DFT results

Within ωB97M-V//ωB97X-D3(BJ), dissociative electron attachment to gas-phase SiHFI2 yielding SiFI2⁻ + H (remark: not checked against measurements) is found to have a thermochemical onset at 0 K of 0.51 eV.

Within HSE06 on r2SCAN+rVV10 geometries, wurtzite GaN with Y on 33.3% of the cation sites ((0001) film at -3% biaxial strain, one quasi-random Ga32Y16N48 cell, lowest unconstrained path found for polarization reversal in 48 formula units) is found to have a calculated E<sub>gap</sub> (at the transition state) of 3.06 eV.

gaseous BF(OH2) (name: aquafluoroboron) was studied in CCSD(T)//ωB97X-D3(BJ) (remark: not checked against measurements; the neutral has a lower form), where its first vertical ionization energy equals 10.67 eV, its AIE equals 8.15 eV and its adiabatic electron affinity (optimised anion fragmented but still loosely held together) equals 2.24 eV.

the gas-phase reaction Si(NEtMe)4 → Si(NHMe)(NEtMe)3 + C2H4 was studied in ωB97M-V//PBE0-D3(BJ) (remark: not checked against measurements), where its enthalpy change of the reaction at 298 K equals 82.6 kJ/mol, its reaction free energy at 298 K and 1 bar equals 30 kJ/mol, its reaction free energy at 500 K and 1 bar equals -6 kJ/mol and its reaction free energy at 700 K and 1 bar equals -42 kJ/mol.

Ga-site-doped GaN (P63mc, [Be]/([Be]+[Ga]) = 2.78%, N_Be = 1.2×10²¹ cm⁻³) (periodic array of neutral dopants, at the undoped r2SCAN lattice, no spin-orbit coupling) was studied in TASK on r2SCAN geometries (remark: the same calculation in HSE06 missed its lab check), where its optical band gap widening of the undoped host with the same number of holes in the rigid-band model equals 0.279 eV, its optical effective mass of the undoped host at the same hole concentration in the rigid-band approximation equals 1.40 mₑ and its unscreened ħω_p (undoped host, rigid bands, same hole concentration) equals 1.10 eV.

Within DFT-r2SCAN, an O atom (bonded to 2 In and 1 Zn; to 3 In and 1 Zn without the defect; 2.51 Å from the defect) at interstitial H (charge -1; as a hydroxyl; nearest metals In at 2.5 Å, In at 2.6 Å, In at 2.8 Å, In at 2.8 Å and Zn at 3.4 Å) in amorphous indium gallium zinc oxide with an atomic ratio of In:Ga:Zn = 10:1:1 (remark: such values missed their lab check; a learned potential made the glass; it may ionize in a larger cell; metals trap two of the electrons, and in HSE06 such forms are almost never as stable as charge +1) is found to have a nuclear quadrupole coupling constant C_Q of ¹⁷O of 3.00 MHz and an asymmetry η<sub>Q</sub> of the quadrupole coupling tensor of 0.42.

diffusion of the Co self-interstitial along the Σ9 (221)[1-10] symmetric tilt grain boundary in fluorite CoSi2 was studied in DFT-r2SCAN (remark: not checked against measurements), where its ΔE<sub>seg</sub> (reference: same defect in bulk CoSi<sub>2</sub>, negative = segregation favored) equals -0.01 eV.

The reaction Zr-O + HF → Zr-F + H-O of one molecule with one Zr-O bond in amorphous Zr2Al2O7 (lowest found in a search over such bonds) was studied in rev-vdW-DF2 on r2SCAN+rVV10 geometries (remark: the same calculation in r2SCAN+rVV10 missed its lab check on reaction energies; a learned potential made the glass; the search is unsure in glasses with a metal), where its ΔE<sub>rxn</sub> (vs. free molecule + empty glass, negative = favourable) equals -1.24 eV.

Within ωB97M-V/SMD//B3LYP-D4, the breaking of the germanium-germanium bond in Ge(OH)<sub>3</sub>-GeH<sub>3</sub> (a molecular model of germanium) by liquid water (3 further explicit waters, in pure water, associative path) (remark: this method missed its lab check; the change with temperature is unreliable; ωB97M-V's barriers for Ge and SiGe are far above those from measured etch rates) is found to have a Δ‡G at 80 °C (greatest increase from the reactants or any preceding local minimum) of 170.3 kJ/mol, a decadic logarithm of the Eyring–Polanyi rate per bond in s⁻¹ at 80 °C in neat water of -12.3, a Δ‡G at 160 °C (greatest increase from the reactants or any preceding local minimum) of 185.0 kJ/mol and a decadic logarithm of the Eyring–Polanyi rate per bond in s⁻¹ at 160 °C in neat water of -9.4.

An O atom (bonded to 4 Zn; 3.17 Å from the defect) at an O vacancy (charge +2; the missing O was bonded to 1 Ga and 3 Zn; nearest metals Ga at 2.1 Å, Zn at 2.2 Å, Zn at 2.4 Å, Zn at 3.1 Å and Zn at 3.1 Å) in amorphous GaZnO_x (Ga/Zn = 1/2) was studied in DFT-r2SCAN (remark: not checked against measurements; a learned potential made the glass; without the cell's charged background, about 0.2 eV higher per unit of positive charge; with the core hole its sign may differ), where its initial-state O 1s core-level binding energy shift relative to the O average in the defect-free film equals -0.21 eV and its initial-state chemical shift of the O 1s XPS binding energy from the same atom's defect-free value equals -0.04 eV.

Within PBE0-D3(BJ)//ωB97X-D3(BJ), gaseous Rh(OMe) (name: methoxorhodium) (remark: not checked against measurements) is found to have a first vertical ionization energy of 7.79 eV, an AIE (cation rearranges) of 7.14 eV and an electron affinity (vertical) of 0.91 eV.

A Cl atom (in ClSn; bonded to Sn, and to Al of the surface) of reacted SnCl4 (split into Cl3Sn (on Al and Ni) and Cl (on Al and Ni)) on clean (110)-oriented NiAl surface (coverage 1.08 per nm²) was studied in r2SCAN ΔSCF on r2SCAN+rVV10 geometries (remark: not checked against measurements; other products may be lower), where its Cl 2p3/2 binding energy shift relative to Cl bonded to Sn in gas-phase SnCl<sub>4</sub> (work function of the adsorbate-free surface added) equals -3.06 eV, its Cl 2p3/2 XPS shift due to initial-state effects, relative to Sn-bound Cl in SnCl<sub>4</sub> vapor, after adding the work function of the surface without adsorbate equals -0.48 eV and its final-state component ΔE<sub>final</sub> of the Cl 2p3/2 shift from Cl bonded to Sn in SnCl<sub>4</sub> gas, after addition of the work function of the surface without adsorbate equals -2.58 eV.

Y on In's site in ZnInGaO4 (R3m) was studied in DD-RSH-CAM (remark: not converged with the cell's size; the carriers may be the host's own; a charge may not be stable; the host's gap may be too wide), where its transition level ε(2+/+) measured from the VBM equals 0.85 eV, its transition level ε(2+/+) measured down from the CBM equals 3.62 eV, its transition level ε(+/0) measured from the VBM equals 1.10 eV and its transition level ε(+/0) measured down from the CBM equals 3.36 eV.

Within DFT-r2SCAN, a phosphorus atom occupying a boron lattice site (PB) in c-boron nitride (neutral) is found to have a smallest eigenvalue of the on-site force-constant matrix of P of 35.7 eV/Å², an intermediate principal on-site spring constant k<sub>mid</sub> of phosphorus of 53.7 eV/Å² and a P self-force constant along the stiffest principal axis of 57.3 eV/Å².

PH<sub>2</sub>* decomposition to PH* + H* over Mo/N-terminated β-Mo<sub>2</sub>N(001) was studied in rev-vdW-DF2 (remark: this method missed its lab check; the saddle is mainly another motion than the bond's breaking), where its activation energy (E<sub>a</sub>) relative to the adsorbed reactant state equals 0.03 eV.

Within PBEsol ΔSCF on r2SCAN+rVV10 geometries, a C atom (bonded to O and 2 C, and to Cu of the surface; C-O 1.44 Å, C-C 1.47 to 1.52 Å, C-surface Cu 2.05 Å) of intact adsorbed hexafluoroacetylacetone (enol) on bare (111)-oriented copper surface (coverage 1.14 per nm²) (remark: not checked against measurements) is found to have a core-level C 1s binding-energy shift (relative to C bonded to O and 2 C in gaseous Hhfac, 1.31, 1.36 and 1.52 Å from its heavy neighbours, after adding the adsorbate-free surface's work function) of -3.86 eV.